Computed values

We ran r2SCAN+rVV10 on Tl2CdBr4 [Pbam, #55] and found that its electron density-of-states effective mass is 1.3 m₀, its N_C (300 K) is 3.9e+19 per cm³, its energy separation to the next conduction band is 0.00 eV, its hole effective mass is 1.6 m₀, its effective hole mass for density of states calculations is 2.4 m₀ and its valence-band effective DOS at 300 K is 9.1e+19 per cm³.
We ran r2SCAN+rVV10 on ThRhSb [F-43m, #216] and found that its electron density-of-states effective mass is 1.5 m₀, its N_C (300 K) is 4.8e+19 per cm³, its energy separation to the next conduction band is 1.07 eV, its hole effective mass is 0.37 m₀, its effective hole mass for density of states calculations is 1.2 m₀ and its valence-band effective DOS at 300 K is 3.2e+19 per cm³.